DFT results

With DFT-HSE06, we obtain for TaNbN$_{2}$ in Pc (remark: doubtful: it includes the strain energy of another functional's geometry) an enthalpy of mixing ΔH$_{mix}$ from the I41md end members NbN and TaN of -3.687 meV atom⁻¹.